Computed values

At the ωB97M-V//ωB97X-D3(BJ) level, the gas-phase dissociation c-C4H8⁺ → C4H7 (SMILES [CH]1CCC1) + H⁺ (parent molecule: cyclobutane) (remark: not checked against measurements) shows an energy of dissociation at 0 K of 8.05 eV. At the rev-vdW-DF2 level, cyclo[C(CHC)CHCHCHCHCH]* + O* → cyclo[C(CHC)CHCCHCHCH]* + OH* on Ru(0001) (remark: this method missed its lab check) shows an Ea relative to separately adsorbed reactants of 1.78 eV. At the G0W0@r2SCAN + r2SCAN relaxation energies level, Sb on Mg's site in MgO [Fm-3m] (remark: an unsure finite-size correction; the host's gap may be too narrow; not converged with the cell's size; not checked against measurements) shows a (3+/+) charge transition level above the VBM of 3.74 eV. At the r2SCAN on r2SCAN+rVV10 geometries level, one H2O molecule in OH-containing amorphous SiO2 (OH/Si molar ratio 1/6, cell composition Si36O75H6) (at one cell's lowest site, centred 2.45 Å from the nearest atom of the undisturbed glass, closest contact O to H 1.73 Å) (remark: not checked against measurements; the glass is a bond-switching model) shows a dissolution energy (referenced to the free gas, negative if favorable) of -0.57 eV. At the rev-vdW-DF2 level, adsorbed CNH2 on the Si-terminated (011) surface of MnP-type RhSi (axis convention b < a < c) shows a d_min(C–Si), adsorbate C to surface Si of 1.84 Å, a d_min(C–Rh), adsorbate C to surface Rh of 2.00 Å, an intramolecular C–N bond length of the adsorbed species of 1.31 Å and an intramolecular N–H bond length of the adsorbed species of 1.02 Å. At the r2SCAN meta-GGA level, interstitial C in 4H-SiC [P63mc] (4H polytype, charge -1, Cs symmetry, local vibrational mode: the 3rd highest of 4, mostly of atoms other than the defect's C) shows a ¹²C→¹³C isotope shift of the harmonic frequency for one C atom 1.43 Å from the defect's C of -27.5 cm^-1. At the transition-state theory on optB88-vdW//r2SCAN+rVV10 level, methanesulfonic acid adsorbed on bare molybdenum(110) (1.12 nm² cell, gas at 10 Pa) (remark: not checked against measurements; a lower, reacted state exists) shows a log10 of the equilibrium fractional coverage by the intact molecule at 250 °C, ignoring reactions of -3.2. According to LC-ωPBE-D3(BJ)/SMD//B3LYP-D4 with no outer waters, the aqueous conversion of [Co(OH)(H2O)5]⁺ (octahedral, quartet) to [Co(OH)(H2O)3]⁺ (tetrahedral, quartet) (balanced by liquid water) (remark: not checked against measurements) has a Gibbs energy change under standard-state conditions at 25 °C of 3.5 kJ mol⁻¹. According to DLPNO-CCSD(T)/CBS//B3LYP-D4 plus ωB97M-V/SMD solvation, the aqueous-phase reaction of HF with SiHF2-SiH3 (Si cluster model) that breaks the Si-Si bond (3 further explicit waters, etchant at 1 mol/L, associative path) (remark: this method missed its lab check) has a Gibbs free energy of the reactant complex relative to the separated reactants at 25 °C of 25.9 kJ mol⁻¹, a ΔG‡(TS1) relative to separated reactants (Si–F formation + 2 H transfers, 25 °C) of 36.0 kJ mol⁻¹, a G_rel of the intermediate (adduct, 25 °C, separated reactants as reference) of 20.8 kJ mol⁻¹, a Gibbs energy ΔG of the second TS (silicon–silicon bond cleavage and hydrogen transfer) relative to the separate reactants at 25 °C of 86.0 kJ mol⁻¹ and a Gibbs free energy change from the separated reactants to the product complex at 25 °C of -90.9 kJ mol⁻¹. According to LAK on r2SCAN geometries, an O atom (neighbours In at 2.15 Å (which has 5 O), In at 2.16 Å (5 O), In at 2.30 Å (6 O), In at 2.33 Å (6 O); 1.95 Å from the defect) at an O vacancy (charge +2; the missing O was bonded to 4 In; nearest metals In at 2.0 Å, In at 2.2 Å, In at 2.3 Å, In at 3.0 Å and Ga at 3.2 Å) in amorphous In-Ga oxide (In:Ga = 3:1) (remark: such values missed their lab check; a learned potential made the glass) has a ¹⁷O quadrupolar coupling constant C_Q of -2.79 MHz and an asymmetry parameter η of the electric field gradient tensor of 0.61. At the r2SCAN+rVV10 level, Pca2₁ ZrO2 ((001) film at -2% biaxial strain, uniform polarization reversal with the polar and spacer layers swapping roles) shows an average anion displacement during polarization switching, measured against the cations of 0.611 Å and a path-averaged dynamical charge of the anion of -2.04 e. At the LAK on r2SCAN geometries level, an In atom (bonded to 4 O; to 5 O without the defect; 2.64 Å from the defect) at an O vacancy (charge +2; the missing O was bonded to 3 In; nearest metals In at 2.2 Å, In at 2.6 Å, In at 2.7 Å, In at 3.4 Å and In at 3.7 Å) in a-In2O3 (remark: such values missed their lab check, which had only other elements; a learned potential made the glass; includes a lasting rearrangement of the glass) shows a quadrupole coupling constant C_Q of ¹¹⁵In of 323 MHz. According to RPBE, H at the Ru(0001)/N-terminated WC-type TaN(0001) coincidence interface (one solute atom per 1.01 nm², matched at 16:13 surface cells, rotated by 13.9°, TaN strained by 2.2% and 2.2%) (remark: the same calculation in r2SCAN missed its lab check; an idealized interface, with no sites tried inside the TaN; the fracture surfaces are metastable) has a Rice-Wang strengthening energy per solute atom (positive = strengthening, negative = embrittling), solute remaining on the TaN surface of -1.45 eV. At the HSE06 on r2SCAN+rVV10 geometries level, Ge-substituted ZrO2 with the tetragonal P42/nmc structure and an Ge cation fraction of 6.25% (clamped to the polar phase's (001) plane at +3% biaxial strain, in its own lowest orientation, one quasi-random Zr30Ge2O64 cell) (remark: the same calculation in r2SCAN+rVV10 missed its lab check; the tetragonal cell is distorted, and is tetragonal only on average) shows an energy relative to the monoclinic film of 36.2 meV per formula unit. According to r2SCAN on r2SCAN+rVV10 geometries, a C atom (in C4H10AlO; bonded to 3 H and C; one of 2 alike) of reacted AlMe2(OiPr) (split into C4H10AlO (on W) and CH3 (on W)) on clean (110) surface of tungsten (coverage 0.88 per nm²) (remark: other products may be lower) has a net Bader charge of the carbon atom in the ground state of 0.01 e, a Bader charge of C with the core hole (hole charge included) of -1.11 e, a number of electrons gained by the adsorbate on core-hole formation from Bader analysis, which overestimates the charge transfer of 0.46 and a spread of initial-state C 1s binding-energy shifts over like sites (maximum minus minimum) of 0.19 eV. At the harmonic transition-state theory on rev-vdW-DF2 level, the reaction CH3C* → CH3* + C* on Sc/Si-terminated ScSi(010) (axes c < a < b) (remark: this method missed its lab check on barriers) shows a log10 of the rate constant of the forward reaction in s⁻¹ at 200 °C of -1.6, a log10 of the rate constant of the forward reaction in s⁻¹ at 300 °C of 1.0 and a log10 of the rate constant of the forward reaction in s⁻¹ at 400 °C of 2.9. At the PBEsol ΔSCF on r2SCAN+rVV10 geometries level, a C atom (bonded to H, O and 2 C) of intact adsorbed iPrOH on (2×2)-O_fcc/Ir(111) at θ_O = 0.25 (coverage 0.98 per nm²) (remark: not checked against measurements) shows a core-level C 1s binding-energy shift (relative to C bonded to H, O and 2 C in gaseous iPrOH, after adding the adsorbate-free surface's work function) of -0.47 eV. According to r2SCAN+rVV10, a full inhibitor layer of butylamine (bound by BuNH2 + OH* → C4H10N* + H2O) on non-crystalline Al2O3 with 7.2 surface OH groups per square nanometer (1.11 nm² cell, 3.6 molecules per nm²) (remark: one patch of a glass that a learned potential made; some protons have moved; the full layer is unfavourable at 200 °C and 100 Pa; the slab has a lower form) has a mean nitrogen-aluminum bond length to the surface of 2.03 Å, a mean qB of the largest adsorbed fragment of each molecule of -0.42 e and an inhibitor-induced change in the dipole moment of the cell, relative to the uninhibited surface, positive if its positive end points away from the surface of 0.73 e Å. According to r2SCAN ΔSCF on r2SCAN+rVV10 geometries, an N atom (in Cl4H2NSi2; bonded to 2 H and Si; donating an H bond to N) of the adsorbed product of the step N-Si(SiCl3)Cl2* + NH3 → N-Si(SiCl3)Cl(NH2)* + HCl (earlier: Si2Cl6 binds at N-H and loses Cl as HCl; SiCl3 = trichlorosilyl) on (0001) face of beta-Si3N4 bearing 6.0 NH2 and 6.0 NH species per square nanometre (coverage 0.67 per nm²) (remark: not checked against measurements; the product may have lower forms) has a N 1s CLS relative to N coordinated to 3 H in an isolated NH3 molecule of -3.03 eV, an initial-state term of ΔEB(N 1s) relative to N attached to 3 H in NH3 gas of -0.53 eV and a final-state component ΔE_final of the N 1s shift from N bonded to 3 H in NH3 gas of -2.50 eV. At the r2SCAN meta-GGA level, H interstitial in 4:2:3 (In:Ga:Zn) amorphous In-Ga-Zn oxide (charge -1, as a hydroxyl whose O is bonded to In at 2.19 Å, In at 2.19 Å, with the next O 1.93 Å from H) (remark: a learned potential made the glass; this method's wavenumbers just missed their lab check) shows an ω(O-H), harmonic stretch of 3520 cm^-1, an O–H distance of 0.975 Å and a Bader atomic charge of H of 0.57 e. According to r2SCAN meta-GGA, O_i in a-Ga-Zn-O (Ga:Zn = 5:1) (at a site where it rests at charge 0 as a peroxide ion, with O bonded to Ga at 1.94 Å, Ga at 2.03 Å, and O bonded to Ga at 1.91 Å, Ga at 2.08 Å) (remark: a learned potential made the glass; not checked against measurements, and a related check on crystals missed; the RPA puts such levels lower in energy; one site in one model) has a (0/2-) charge transition level below the CBM of 1.58 eV. At the LAK on r2SCAN geometries level, an O atom (bonded to 1 In and 3 Zn; 3.43 Å from the defect) at an O vacancy (charge 0; the missing O was bonded to 2 In and 1 Ga; nearest metals In at 1.6 Å, Ga at 1.9 Å, In at 2.0 Å, Ga at 3.2 Å and Ga at 3.2 Å) in amorphous oxide with a metal composition of In:Ga:Zn = 1:3:2 (remark: such values missed their lab check; a learned potential made the glass) shows a ¹⁷O quadrupolar coupling constant C_Q of -2.62 MHz. At the PBEsol (partly with r2SCAN force constants) + T-matrix and Boltzmann transport level, chlorine at the phosphorus position (ClP) in zinc-blende indium phosphide (charge +2, no free-carrier scattering, 1e20 defects/cm³) (remark: the same calculation in r2SCAN missed its lab check on dopants that give free carriers; the defect's scattering is probably a little low) shows a reduction in lattice thermal conductivity at 300 K of 64 % and an additional thermal resistivity at 300 K of 34 m K/kW. According to HSE06 hybrid DFT, polar orthorhombic ZrO2 (space group 29) with cation-site Fe at 12.5% and compensating O vacancies on 3.12% of the O sublattice (stress-free, one quasi-random Zr28Fe4O62 cell, single domain, axis 1 the long one and 3 along the polarization as counted from fluorite) (remark: not checked against measurements; the polar phase is strongly distorted) has a C11 of 286 GPa, a C22 of 359 GPa, a C33 of 361 GPa, a C23 of 122 GPa, a C13 of 79 GPa and a C12 of 112 GPa.